First-principles data

(NO)(SO3F) (R3m) by the Bethe-Salpeter equation for an X-ray absorption spectrum (on r²SCAN's bands) => cross-section at the first peak of the N K edge by the Bethe-Salpeter equation 16.83 Mb
(NO)(CO2)(BF4) (Cm) by the Bethe-Salpeter equation for an X-ray absorption spectrum (on r²SCAN's bands) => cross-section at the first peak of the N K edge by the Bethe-Salpeter equation 17.14 Mb
C3H5NS2 (P-1) by the Bethe-Salpeter equation for an X-ray absorption spectrum (on r²SCAN's bands) => cross-section at the first peak of the N K edge by the Bethe-Salpeter equation 2.61 Mb